Simulation summary

Zr$_{2}$As$_{2}$Te in Immm, No. 71
functional: PET-OMat-S (machine-learned potential)
atomic volume: 26.3 Å³ per atom

TiW$_{2}$ intermetallic in P6$_{3}$/mmc, No. 194
functional: r²SCAN
atomic volume: 17.2 Å³ per atom

iron cobalt chromium oxide (Fe$_{3}$CoCr$_{8}$O$_{16}$) in P$\bar{4}$m2, No. 115
functional: PBE+U
largest on-site spin moment: 3.700 μB

BiBr2I in P63/mmc
functional: r²SCAN
formation energy: -0.28 eV/atom